Computed values

## adlayer of AlF on the Al termination of Al₃Ti(110), 1.4 nm² surface supercell
r2SCAN+rVV10//rev-vdW-DF2 results
remark: not checked against measurements
mean adsorption energy per adsorbate at 0.7 per nm² (negative values mean binding): -2.32 eV
mean adsorption energy per adsorbate at 2.1 per nm² (negative values mean binding): -2.41 eV
mean adsorption energy per adsorbate at 6.4 per nm² (negative values mean binding): -2.42 eV
mean adsorption energy per adsorbate at 8.6 per nm² (negative values mean binding): -2.44 eV

## amorphous indium gallium oxide with an atomic In:Ga ratio of 3:1, O atom (neighbours Ga at 1.84 Å (which has 4 O), In at 2.10 Å (6 O), In at 2.17 Å (6 O); 2.51 Å from the defect) at an O vacancy (charge 0; the missing O was bonded to 1 In and 2 Ga; nearest metals Ga at 1.5 Å, In at 1.9 Å, Ga at 2.4 Å, Ga at 2.7 Å and Ga at 3.5 Å), 1 eV line broadening, absolute energy scale set by the measured peak of ZnO
r2SCAN with a full core hole results
remark: such values missed their lab check; a learned potential made the glass
O K-edge XANES onset energy at σ = 0.25 Mb: 531.19 eV
centroid energy of the O K-edge absorption spectrum between 528 and 548 eV: 538.95 eV
X-ray absorption peak energy E_p (O K edge, 1st of 4 peaks): 532.4 eV
E_peak (O K-edge XAS, 2nd of 4 peaks): 536.4 eV
photon energy at the 3rd of 4 O K-edge absorption maxima: 538.5 eV
location of the 4th of 4 maxima in the O K-edge absorption cross-section: 547.0 eV

## monoclinic HfO2 in P21/c, N on O's site, charge 0, spin 1/2, on the O site with 3 Hf at a mean 2.08 Å, about C1 symmetry, nucleus: N with 3 Hf at 2.10 to 2.18 Å, part of the defect and with the most spin
HSE results
remark: this charge is never the stable one
smallest-magnitude principal value of the ¹⁴N hyperfine tensor: -19.6 MHz
¹⁴N principal hyperfine coupling constant (middle by magnitude): -20.3 MHz
¹⁴N hyperfine A-tensor eigenvalue with the largest absolute value: 88.6 MHz
core spin-polarisation contribution to the ¹⁴N Fermi contact term: -36.3 MHz

## AlN(0001) with 75% NH₂ and 25% NH₃ on the top-layer Al sites, C atom (in C5HF6O2, which has no bond to the surface; bonded to O and 2 C; one of 2 alike) of reacted hexafluoroacetylacetone (enol) (split into C5HF6O2 (with no bond to the surface) and H (on N)), 1.00 nm⁻² coverage
r2SCAN ΔSCF on r2SCAN+rVV10 geometries results
remark: not checked against measurements; the slab has an unscreened polarization field; other products may be lower
C 1s core-electron binding energy (CEBE) shift relative to C attached to O and 2 C in hexafluoroacetylacetone vapor, with heavy neighbors 1.23, 1.43 and 1.54 Å away: -3.55 eV
initial-state part of the C 1s shift (relative to C bonded to O and 2 C in gaseous Hhfac, 1.23, 1.43 and 1.54 Å from its heavy neighbours): -2.46 eV
final-state (screening) part of the C 1s shift (relative to C bonded to O and 2 C in gaseous Hhfac, 1.23, 1.43 and 1.54 Å from its heavy neighbours): -1.09 eV

## cleavage of the Ge–O bond in GeH₃-OH by aqueous HF, 3 extra explicit H2O, [etchant] = 1 M, associative pathway
B3LYP-D4/C-PCM results
remark: this method missed its lab check
rise in G at 25 °C evaluated between the same two points as the ωB97M-V barrier: 61.5 kJ/mol

## perovskite-phase SrTiO₃ with 1 aluminum substituted for titanium and 1 hydrogen interstitial for every 4 formula units, lowest-energy configuration found, zero stress, space group P1, pseudocubic axes with a ≤ b ≤ c
GGA-PBEsol results
remark: not checked against measurements
a-axis length: 3.843 Å
length of lattice vector b: 3.901 Å
c-axis length: 3.912 Å
formula-unit volume: 58.64 Å^3
mean angle subtended at a shared anion by adjacent octahedral cations: 170.2 deg
largest departure of a unit-cell angle from 90°: 0.9 deg

## Si(110) with H termination away from the reaction site, reaction SiH2CH3* → SiH* + CH4(g) (elimination from an adsorbed fragment; the group's CH3 leaves with one of its own H atoms) at two bonded surface atoms (Si-SiH2CH3 and Si-H), surface cell area 1.25 nm²
r2SCAN+rVV10 results
remark: not checked against measurements
ΔE‡ (from the start of the path): 2.76 eV
reverse activation energy from the adsorbed products: 0.94 eV

## an adlayer of AlCl on Rh(211), 1.07 nm² cell
optB88-vdW//rev-vdW-DF2 results
remark: not checked against measurements
mean adsorption energy per adsorbate at 13.1 per nm² (negative values mean binding): -3.07 eV

## L12 Rh₃Zr, after r2SCAN structural relaxation
r2SCAN + spin-orbit coupling results
resistivity–mean free path product, constant-λ approximation: 7.43 ×10⁻¹⁶ Ω m²

## ordered Ga₀.₁₂₅Al₀.₈₇₅N in Cm, no. 8, C_Ga, chemically ordered alloy, elemental reservoirs (Δμ_i = 0 for all species)
HSE results
remark: not checked against measurements
ΔH_f (E_F = E_VBM + E_g/2): 4.91 eV
favoured charge state with the Fermi energy at the middle of the band gap: 1 e
defect formation energy of the +1 charge state for E_F at the valence band edge: 2.29 eV
defect formation energy of the 0 charge state for E_F at the valence band edge: 6.16 eV
defect formation energy of the -1 charge state for E_F at the valence band edge: 10.08 eV

## NiAl in Pm-3m, antisite disorder, long-range order parameter 0.00, where 1 is ordered and 0 random
GGA-PBEsol results
remark: the lattice partly rebuilt itself on relaxing; a cell changed shape, which a film might not allow
mass density: 5.77 g cm⁻³
volume change relative to the perfect crystal with the same number of lattice sites (uncertainty at least 0.5 percentage points): 5.7 %

## the gas-phase dissociation GaF3(OMe2)⁺ (in loosely held pieces) → GaF2(OMe2) + F⁺
ωB97M-V//ωB97X-D3(BJ) results
remark: not checked against measurements
0 K dissociation energy: 12.29 eV

## InPt₂Sr₂ in C2/c, no. 15, r2SCAN-relaxed structure, b < c < a
LAK + Boltzmann transport with a constant relaxation time results
remark: the same calculation in r2SCAN missed its lab check on Hall coefficients for a constant mean free path; a component's sign depends on the scattering that is assumed
295 K ordinary Hall coeff. (low field, avg. over directions, − for electrons, + for holes): -10.6 ×10⁻¹⁰ m³/C

## the reaction 5/4 Mo3Si(s) + SiH4(g) → 3/4 Mo5Si3(s) + 2 H2(g)
RPBE//rev-vdW-DF2 results
remark: not checked against measurements
electronic contribution to the reaction energy: -0.76 eV
reaction free energy at 200 °C with each gas at 1 bar: -1.28 eV
reaction free energy at 300 °C with each gas at 1 bar: -1.38 eV
reaction free energy at 400 °C with each gas at 1 bar: -1.49 eV

## electron attachment to an isolated SiF(NCO) molecule with dissociation into neutral SiF and the NCO⁻ anion
CCSD(T)//ωB97X-D3(BJ) results
remark: not checked against measurements
minimum energy thermochemically required for the reaction at 0 K: 1.35 eV

## non-crystalline In–Ga–Zn oxide with [In]:[Ga]:[Zn] = 4:1:1, Ga atom (bonded to 5 O; 3.77 Å from the defect) at an O vacancy holding one H (charge -1; as H on metal; the missing O was bonded to 4 In; nearest metals Ga at 1.7 Å, In at 1.7 Å, In at 1.8 Å, In at 3.2 Å and Zn at 3.6 Å)
LAK on r2SCAN geometries results
remark: such values missed their lab check; a learned potential made the glass; it may ionize in a larger cell; metals trap two of the electrons, and in HSE06 such forms are almost never as stable as charge +1
NQCC C_Q for Ga-71: -15.1 MHz

## Sn(NH₃)₄²⁺ (aq), distorted seesaw, singlet
ωB97M-V/SMD//B3LYP-D4 with no outer waters results
lowest Wiberg bond order from Sn to ammonia: 0.34
highest Wiberg bond order from Sn to ammonia: 0.46

## a-HfO₂ film on a-SiO₂, heterointerface 1
r²SCAN results
remark: one small model of the interface; the same calculation in HSE06 missed its lab check
valence-band-edge difference, amorphous HfO₂ minus amorphous SiO₂: 0.75 eV
E_CBM(a-SiO₂) − E_CBM(a-HfO₂): 1.17 eV

## beta-Si3N4 in P63/m, Si on N's site next to interstitial O, charge 0, spin 1/2, on the N site with 3 Si at a mean 1.74 Å, about C1 symmetry, nucleus: Si with 4 N at 1.72 to 1.82 Å, 3.0 Å from the atom with the most spin
DD-PBE0 on HSE06 geometries results
remark: this charge is never the stable one; the isotropic part lacks core polarization
²⁹Si a_iso: -19.3 MHz
²⁹Si anisotropic HFCC A_aniso (A∥ = A_iso + 2A_aniso): -0.66 MHz

## Ruddlesden-Popper-type Sr₂TiO₄ with hafnium substituting for 1 of the titanium atoms in 4 formula units, stress-free, space group P4/m, the ideal Ruddlesden-Popper cell's axes a ≤ b, single domain at 0 K and fixed strain
LDA results
remark: the same calculation in r2SCAN+rVV10 missed its lab check
large-signal permittivity along b over ±1 MV/cm: 70.6
b-axis polarisation at 1 MV/cm relative to zero field: 6.16 μC/cm2
stored energy density at 1 MV/cm along the b axis: 2.94 J/cm³

## Al3Sc in Pm-3m, free-standing 4.01 nm thick (111) film, 17 atomic layers, 300 K, current along [1-21]
PBEsol on rescaled r2SCAN geometries results
remark: not checked against measurements
ballistic conductance per unit width at E − E_F = -0.2 eV: 21.8 G₀/nm
ballistic conductance per unit width at E − E_F = -0.1 eV: 21.0 G₀/nm
ballistic conductance per unit width at E − E_F = +0.1 eV: 19.3 G₀/nm
ballistic conductance per unit width at E − E_F = +0.2 eV: 19.2 G₀/nm

## low-density amorphous structure of InGaZnO₄ at 5.24 grams per cubic centimetre, Ga atom (bonded to 4 O; 3.73 Å from the defect) at interstitial H (charge +1; as a hydroxyl; nearest metals Zn at 2.5 Å, In at 2.7 Å, Ga at 3.2 Å, Ga at 3.4 Å and Zn at 3.5 Å)
r²SCAN results
remark: not checked against measurements; a learned potential made the glass; without the cell's charged background, about 0.2 eV higher per unit of positive charge; with the core hole its sign may differ
Ga 1s XPS binding energy shift (initial-state approximation) referenced to the mean of all Ga sites in the defect-free film: -0.10 eV
Ga 1s binding energy shift in the initial-state approximation, relative to the same atom without the defect: 0.26 eV

## (La, Ta) co-doped monoclinic HfO₂ (P21/c) with 3.12% La and 3.12% Ta on the cation sites, fully relaxed Hf₃₀LaTaO₆₄ supercell, one special quasi-random structure
LDA results
remark: not checked against measurements
tr(ε_∞)/3: 5.03

## zincblende gallium antimonide in F4̄3m, no. 216, Siᵢ
HSE results
shortest Si–Ga bond length, q = +1: 2.64 Å
shortest Si–Ga bond length, q = 0: 2.52 Å

## clean Ru(0001), reaction [C2H5S]* + HfCp(NMe2)3 → NMe2* + [C2H5S]Hf(C5H5)(NMe2)2 (HfCp(NMe2)3 = (cyclopentadienyl)tris(dimethylamido)hafnium) at a full inhibitor layer of ethanethiol (bound by EtSH → C2H5S* + ½ H2; 6.3 per nm²), 1.57 nm² surface unit cell
rev-vdW-DF2//r2SCAN+rVV10 results
remark: not checked against measurements; a structure isn't fully relaxed; an inhibitor lifts off the surface, over an unknown barrier; from a constrained structure, not a true saddle
apparent activation energy relative to the separated reactants: 5.06 eV
reaction barrier from the adsorbed state: 5.60 eV

## m-zirconium dioxide, Ti_Zr, charge -2, spin 1, about C1 symmetry, nucleus: O with 2 Zr at 1.98 to 2.06 Å and 1 Ti at 2.15 Å, 2.15 Å from the atom with the most spin
r2SCAN on HSE06 geometries results
¹⁷O quadrupolar coupling constant C_Q: -0.62 MHz
Voronoi spin population of the atom: 0.036 electrons

## substitutional Ni on Cu sites at the (101)[010] symmetric tilt grain boundary of θ-phase CuAl₂, Cu substitutional site, 2.0 Å off the boundary plane, 1 solute/0.92 nm²
r²SCAN results
remark: not checked against measurements; a lower structure of the clean boundary exists
impurity segregation energy with respect to a substitutional lattice site in bulk CuAl₂ (negative if bound): -0.10 eV

## silicon adatom on fluorine-precovered molybdenum (110) (10.7 × 10¹⁴ F atoms/cm²), 1.12 nm² surface supercell
optB88-vdW//rev-vdW-DF2 results
remark: the same calculation in rev-vdW-DF2 missed its lab check on clean surfaces; the layer rearranges into a higher form than its reference, and a lower one may exist; the layer has a lower arrangement that the search missed
ΔE_form (ref. SiH₄(g) and H₂(g)): -0.59 eV
change in adsorbate binding energy from the clean surface (positive = weakened, negative = strengthened): 0.47 eV

## B₆Ni₁₂Y in R3̄m, no. 166, after r2SCAN structural relaxation
r2SCAN + Boltzmann transport with a constant relaxation time results
remark: this method missed its lab check on Hall coefficients for a constant mean free path
ordinary low-field Hall coefficient R_H for B ∥ a at 295 K (negative for electrons): -0.846 ×10⁻¹⁰ m³/C
ordinary weak-field Hall coefficient at 295 K with the field along the c axis (negative for electron-like carriers): 1.47 ×10⁻¹⁰ m³/C
295 K ordinary Hall coeff. (low field, avg. over directions, − for electrons, + for holes): -0.076 ×10⁻¹⁰ m³/C

## an O vacancy with added NH near the interface of amorphous SiO2 on amorphous InGaZnO4 (model 2), 5.7 Å into the amorphous SiO2 from interface 2
HSE results
remark: one site in one model
total spin moment in charge state 0: 0.00 μ_B

## reaction of adsorbed cyclo[C(CH)CHCHCHCH] with adsorbed O to adsorbed cyclo[C(C)CHCHCHCH] and OH on Ir(111)
RPBE//rev-vdW-DF2 results
reaction barrier referenced to the separately adsorbed reactants: 1.38 eV

## TiF₄-adsorbed α-cristobalite SiO₂ (101) surface, 4.9 single silanol groups/nm², adsorbed without dissociation, 0.61/nm²
r2SCAN+rVV10 results
net Bader charge of the adsorbate: -0.08 e
adsorption-induced vacuum level shift: 0.46 eV